DFT results

1. In4P2AsBi in R3m: SevenNet-l3i5 (machine-learned potential) volume per atom 30 Å³ per atom